Calculated properties

* rearranged form of fluorinated monoclinic HfO2(-111), with F, after replacing 3.1 O per nm² by 2 F each, reaction O(surface) + F2(g) → 2 F(surface) + 1/2 O2(g), 1.31 nm² cell: rev-vdW-DF2//r2SCAN+rVV10 (remark: not checked against measurements; a rebuilt layer, which a real surface needn't reach) mean energy of reaction for building up this coverage from zero -4.16 eV
* Br-covered Al(110) at a coverage of 13.3 Br atoms/nm², starting from the clean surface, reaction 1/2 Br2(g) → Br(surface), lateral cell area of 0.90 nm²: RPBE//r2SCAN+rVV10 (remark: r2SCAN+rVV10 missed its lab check; a rebuilt layer, which a real surface needn't reach) mean energy of reaction for building up this coverage from zero -1.50 eV, mean reaction energy between 8.9 nm⁻² and this coverage -1.34 eV
* β-Si₃N₄(0001) with surface densities of 6.0 nm⁻² NH₂ and 6.0 nm⁻² NH, following replacement of 6.0 nm⁻² NH₂ with Br, reaction NH2(surface) + 1/2 Br2(g) → Br(surface) + 1/2 N2(g) + H2(g), lateral cell area of 1.50 nm²: RPBE//r2SCAN+rVV10 (remark: not checked against measurements) mean energy of reaction for building up this coverage from zero 0.07 eV
* HF-adsorbed a-Al₂O₃ (0.9 HF/nm², initially bare surface), reaction HF(g) → HF(surface, split or whole), lateral cell area of 1.11 nm²: RPBE//r2SCAN+rVV10 (remark: not checked against measurements; a rebuilt layer, which a real surface needn't reach; one patch of a glass that a learned potential made) mean energy of reaction for building up this coverage from zero -2.30 eV
* initially bare GaAs(110), after adsorbing 3.0 Cl per nm², reaction HCl(g) → Cl(surface) + 1/2 H2(g), 1.35 nm² cell: RPBE//r2SCAN+rVV10 (remark: r2SCAN+rVV10 missed its lab check on metals; a rebuilt layer, which a real surface needn't reach) mean energy of reaction for building up this coverage from zero -0.55 eV
* S-covered Ni(100) at a coverage of 12.5 S atoms/nm², starting from the clean surface, reaction S(g) → S(surface), lateral cell area of 0.96 nm²: RPBE//r2SCAN+rVV10 (remark: r2SCAN+rVV10 missed its lab check; a rebuilt layer, which a real surface needn't reach; its electronic state is in doubt; this coverage is unstable against its neighbours, or a lower structure was missed) mean energy of reaction for building up this coverage from zero -4.16 eV
* rearranged OH-terminated amorphous InGaZnO₄ with 3.4 OH/nm² replaced by Cl, reaction OH(surface) + HCl(g) → Cl(surface) + H2O(g), lateral cell area of 1.16 nm²: r2SCAN+rVV10 (remark: not checked against measurements; a rebuilt layer, which a real surface needn't reach; one patch of a glass that a learned potential made) mean energy of reaction for building up this coverage from zero -0.66 eV, mean reaction energy between 1.7 nm⁻² and this coverage -0.52 eV
* F-adsorbed NiAl(110) (θ = 8.7 F/nm², initially adsorbate-free surface), reaction F(g) → F(surface), lateral cell area of 0.92 nm²: rev-vdW-DF2//r2SCAN+rVV10 (remark: r2SCAN+rVV10 missed its lab check; a rebuilt layer, which a real surface needn't reach) mean energy of reaction for building up this coverage from zero -5.36 eV
* α-quartz SiO2(0001) with 9.7 geminal silanols per nm², after replacing 0.7 OH per nm² by F, reaction OH(surface) + HF(g) → F(surface) + H2O(g), 1.44 nm² cell: rev-vdW-DF2//r2SCAN+rVV10 (remark: not checked against measurements) mean energy of reaction for building up this coverage from zero -0.07 eV
* GaN(0001), with OH on three in four of the top Ga atoms and H2O on the rest, after adsorbing 7.6 HCl per nm², reaction HCl(g) → HCl(surface, split or whole), 1.05 nm² cell: RPBE//r2SCAN+rVV10 (remark: not checked against measurements; a rebuilt layer, which a real surface needn't reach; the polar slab has an unscreened field; the starting surface has a lower form) mean energy of reaction for building up this coverage from zero -0.63 eV, mean reaction energy between 5.7 nm⁻² and this coverage 0.07 eV
* Br-covered Cu(110) at a coverage of 8.4 Br atoms/nm², starting from the clean surface, reaction 1/2 Br2(g) → Br(surface), lateral cell area of 0.72 nm²: r2SCAN+rVV10 (remark: this method missed its lab check) mean energy of reaction for building up this coverage from zero -2.11 eV, mean reaction energy between 5.6 nm⁻² and this coverage -1.53 eV
* bixbyite-type In₂O₃(111) prehydroxylated with 3.4 OH/nm² in bridge sites, after uptake of 3.4 HF/nm², reaction HF(g) → HF(surface, split or whole), lateral cell area of 1.78 nm²: HSE06//r2SCAN+rVV10 (remark: not checked against measurements; a rebuilt layer, which a real surface needn't reach) mean energy of reaction for building up this coverage from zero -1.31 eV, mean reaction energy between 2.3 nm⁻² and this coverage -1.18 eV
* initially bare Si(100), with buckled dimers (p(2×2)), after adsorbing 13.5 Br per nm², reaction 1/2 Br2(g) → Br(surface), 1.18 nm² cell: rev-vdW-DF2//r2SCAN+rVV10 (remark: r2SCAN+rVV10 missed its lab check on metals; a rebuilt layer, which a real surface needn't reach) mean energy of reaction for building up this coverage from zero -1.59 eV, mean reaction energy between 10.2 nm⁻² and this coverage -1.11 eV
* 4H-SiC(0001), with one H on each top Si atom, after adsorbing 2.0 H per nm², reaction 1/2 H2(g) → H(surface), 0.98 nm² cell: HSE06//r2SCAN+rVV10 (remark: r2SCAN+rVV10 missed its lab check on metals; a rebuilt layer, which a real surface needn't reach; on the hexagonally stacked one of this polytype's two terraces) mean energy of reaction for building up this coverage from zero 0.71 eV
* initially bare wurtzite ZnO(10-10), after adsorbing 3.0 HBr per nm², reaction HBr(g) → HBr(surface, split or whole), 1.34 nm² cell: RPBE//r2SCAN+rVV10 (remark: not checked against measurements) mean energy of reaction for building up this coverage from zero -1.91 eV, mean reaction energy between 1.5 nm⁻² and this coverage -1.90 eV
* clean p(2×2)-reconstructed Ge(100) surface with asymmetric (buckled) dimers after uptake of 1.6 Cl atoms/nm², reaction HCl(g) → Cl(surface) + 1/2 H2(g), lateral cell area of 1.28 nm²: HSE06//r2SCAN+rVV10 (remark: r2SCAN+rVV10 missed its lab check on metals) mean energy of reaction for building up this coverage from zero -1.12 eV